Computed values

## clean Si(001)-2×1, band of the Ge-H stretch of GeH bonded to three Si (one mode per cell) at the reacting site after the step SiH2Cl2(g) → SiHCl2* + H* (at neighbouring atoms of two dimers in one row (bare Ge and bare Ge)), 2.4 nm² cell
rev-vdW-DF2 results
remark: the product may have lower forms
harmonic normal-mode frequency: 1977 cm⁻¹

## amorphous SiO2 with 4.1 OH per nm², band of the antisymmetric C-H stretch of CH3 bonded to C (2 modes per cell) at the reacting site after the step O-H* + Si(nPr)Cl3 → O-Si(nPr)Cl2* + HCl, 1.5 nm² cell
rev-vdW-DF2 results
remark: such values missed their lab check in r2SCAN+rVV10; one small patch, and a learned potential made the glass; the product may have lower forms
harmonic vibrational frequency (intensity-weighted average): 3011 cm⁻¹

## NH2/H-terminated AlN(10-10) (one NH2 on each surface Al, one H on each surface N), band of the symmetric C-H stretch of CH3 bonded to Si (3 modes per cell) at the reacting site after the step N-H* + SiMe3(NMe2) → N-SiMe3* + HNMe2, 0.9 nm² supercell
r2SCAN+rVV10 results
remark: the product may have lower forms
harmonic vibrational frequency (intensity-weighted average): 3001 cm⁻¹
fundamental frequency in the Morse oscillator model: 2872 cm⁻¹
harmonic vibrational frequency upon H-to-D isotopic substitution: 2156 cm⁻¹

## β-Si3N4 [P63/m], interstitial H, charge +1, C3 symmetry, local vibrational mode: the highest of 3, mainly a stretch of N-H
RPBE at r2SCAN's lattice results
remark: rough, as the stretch pulls hard on its neighbours
mode frequency (harmonic): 2334 cm⁻¹

## gaseous TiOF2⁻, doublet, anion of: difluorooxotitanium
ωB97X-D3(BJ) results
harmonic wave number ν̃ of vibration 1 of 6 in order of increasing energy: 93 cm⁻¹
harmonic wave number ν̃ of vibration 2 of 6 in order of increasing energy: 171 cm⁻¹
harmonic wave number ν̃ of vibration 3 of 6 in order of increasing energy: 241 cm⁻¹
harmonic wave number ν̃ of vibration 4 of 6 in order of increasing energy: 525 cm⁻¹
harmonic wave number ν̃ of vibration 5 of 6 in order of increasing energy: 626 cm⁻¹
harmonic wave number ν̃ of vibration 6 of 6 in order of increasing energy: 972 cm⁻¹

## H/Ge(001)-(2×1) (fully covered apart from the reacting sites), band of the rock of GeH3 bonded to Ge (2 modes per cell) at the reacting site before the step GeH3* → GeH* + H2(g) (at the two atoms of one dimer (Ge-GeH3 and Ge-H)), 2.6 nm² supercell
PBEsol results
harmonic vibrational frequency (intensity-weighted average): 432 cm⁻¹

## beta-Ga2O3 [C2/m], point defect H(i), charge +1, Cs symmetry, local vibrational mode: the 2nd highest of 3, a bend or wag of H across its bond to O
PBEsol at r2SCAN's lattice results
mode frequency (harmonic): 1425 cm⁻¹

## hydroxylated monoclinic HfO2(-111) with terminal OH, bridging OH and H2O densities of 2.3, 2.3 and 2.3 nm⁻² respectively, band of the free O-H stretch of hydrogen-bonded OH2 bonded to Hf (3 modes per cell), 1.3 nm² supercell
PBEsol results
remark: such values missed their lab check in r2SCAN+rVV10
harmonic vibrational frequency (intensity-weighted average): 3612 cm⁻¹

## 4H-SiC, (Sc(Si)–C(i)) defect complex, 4H polytype, charge -2, Cs symmetry, local vibrational mode: the 2nd highest of 3, mainly a stretch of Si-C
PBEsol at r2SCAN's lattice results
mode frequency (harmonic): 1013 cm⁻¹

## wurtzite ZnO [P63mc], interstitial H, charge +1, C3v symmetry, local vibrational mode: the 2nd highest of 3, a bend or wag of H across its bond to O, 2-fold degenerate
HSE06 at r2SCAN's lattice results
mode frequency (harmonic): 640 cm⁻¹

## hydroxylated α-Al2O3(0001) surface with 15.3 bridging OH groups per nm², gain peak (mostly the symmetric C-H stretch of CH3 bonded to N) in the infrared difference spectrum (after less before, reacting groups only, field normal to the surface, 20 cm-1 line width) of the step O-H* + SiMe2(NMe2)2 → O-SiMe2(NMe2)* + HNMe2, 1.4 nm² supercell
r2SCAN+rVV10 results
remark: such values missed their lab check in r2SCAN+rVV10; the product may have lower forms
harmonic normal-mode frequency: 2945 cm⁻¹

## gaseous CBr3⁻, singlet, anion of: tribromomethyl radical
ωB97X-D3(BJ) results
harmonic wave number ν̃ of vibration 1 of 6 in order of increasing energy: 141 cm⁻¹
harmonic wave number ν̃ of vibration 2 of 6 in order of increasing energy: 141 cm⁻¹
harmonic wave number ν̃ of vibration 3 of 6 in order of increasing energy: 192 cm⁻¹
harmonic wave number ν̃ of vibration 4 of 6 in order of increasing energy: 493 cm⁻¹
harmonic wave number ν̃ of vibration 5 of 6 in order of increasing energy: 516 cm⁻¹
harmonic wave number ν̃ of vibration 6 of 6 in order of increasing energy: 516 cm⁻¹

## gaseous AuCl2⁻, singlet, anion of: gold dichloride
ωB97X-D3(BJ) results
harmonic wave number ν̃ of vibration 1 of 4 in order of increasing energy: 102 cm⁻¹
harmonic wave number ν̃ of vibration 2 of 4 in order of increasing energy: 103 cm⁻¹
harmonic wave number ν̃ of vibration 3 of 4 in order of increasing energy: 318 cm⁻¹
harmonic wave number ν̃ of vibration 4 of 4 in order of increasing energy: 342 cm⁻¹

## clean (0001) surface of cobalt, band of the twist of CH2 bonded to C and S (mixed with the rock of CH3 bonded to C; the lower in wavenumber of 2 such; one mode per cell) at the reacting site after the step EtSH → SEt* + H* (EtSH dissociates at a bond to H), 0.8 nm² supercell
PBEsol results
remark: such values missed their lab check in r2SCAN+rVV10; the product may have lower forms
harmonic normal-mode frequency: 955 cm⁻¹